Calculated properties

At the r²SCAN+D3(BJ)+SOC level, an Ag substitutional on Au (AgAu) (3-fold site) in monoclinic intermetallic Sr3Au4Al2 (C2/m, No. 12) (sublattice concentration 1/12) (remark: doubtful: it includes the strain energy of another functional's geometry) shows a substitutional energy of 1.15 eV.

According to HISS+SOC, the (100) face of tetragonal Cs2CdGeTe4 (I-42m, No. 121) (4.5 Å slab) has an EA of 3.22 eV.

At the DFT (PBEsol) level, the (11-20) face of hexagonal barium silver gold arsenide Ba2AgAuAs2 (P-6m2, No. 187) (4.5 Å slab) shows an EA of 2.65 eV.

At the r²SCAN+D3(BJ) level, monoclinic As2S2Se (P2_1/c, No. 14) shows a V/N of 24.1 A^3/atom.

At the SCAN+rVV10 level, the (001) face of tetragonal calcium nickel silicide CaNi4Si2 (P4_2/mnm, No. 136) (5.4 Å slab) shows an electronic DOS in a window of about ±0.2 eV centered on the Fermi energy of 0.471 states/eV per atom.

At the hybrid DFT (HSE06) level, a Cd substitutional on Zn (CdZn) in tetragonal La2Zn2AsSbO2 (P4mm, No. 99) (sublattice concentration 1/8) shows a calculated maximum gap around the Fermi energy of 0.993 eV and a calculated electronic gap between occupied and empty levels of 0.993 eV.

At the BEEF-vdW level, triclinic intermetallic TiCoNi4Al4 (P1, No. 1) shows an electronic DOS in a window of about ±0.4 eV centered on the Fermi energy of 0.565 states/eV per atom.

According to hybrid DFT (HSE06), the (110) surface of Ba2CuZn (Amm2) (9.8 Å film) (remark: doubtful: it includes the strain energy of another functional's geometry) has a surface energy of 0.42 J/m2.

At the hybrid DFT (HSE06) level, monoclinic rubidium arsenide Rb3As2 (C2/c, No. 15) shows an electronic DOS in a window of about ±0.2 eV centered on the Fermi energy of 0.912 states/eV per atom.

At the MACE-MPA-0 (machine-learned potential) level, triclinic rhodium manganese nickel selenide Rh4MnNiSe12 (P-1, No. 2) shows a Hill shear modulus of 33.18 GPa, a modulus of elasticity (Hill average) of 87.35 GPa, a maximum zone-centre vibrational frequency of the computational cell of 202.2 1/cm, a ΔH_mix relative to Rh2NiSe6 (C2/m) and Rh2MnSe6 (C2/m) of 0.819 meV per atom, a ν_VRH of 0.316 and a polycrystalline P-wave velocity of 4.218 km s⁻¹.

At the DFT (LDA) level, the neutral O vacancy (VO) (site 1 of 3) in monoclinic manganese tin oxide Mn4SnO8 (C2/m, No. 12) (supercell of 26 atoms) (remark: not the ground state) shows a net spin magnetic moment per cell of 32 μB and a maximum spin magnetic moment on a single atom of 3.981 μB.

At the DFT (r2SCAN) level, a Zn substitutional on Ga (ZnGa) (site 1 of 4) in monoclinic Ga2AlAsSb2 (Pm, No. 6) (sublattice concentration 1/8) shows a substitutional energy of 0.57 eV.